First-principles data

| formula | case | functional | remark | binding energy (positive if bound) relative to a free OH radical (Fermi level at the VBM of In0.5Ga0.5As) [eV] |
|---|---|---|---|---|
| As dangling bond (backed by one As, one Ga and one In) with added OH near the interface of Al2O3 on As-terminated In0.5Ga0.5As(001) | 0.9 Å into the In0.5Ga0.5As from interface 1, the upper As-terminated (001) face of In0.5Ga0.5As against Al2O3 | HISS | one site in one model; the carrier is trapped on other atoms nearby; the site was built around H, so may be tight; a lower structure may be missing; the passivant doesn't stay bonded at the defect; the defect moves or rebonds away from this site; not checked against measurements | 3.59 |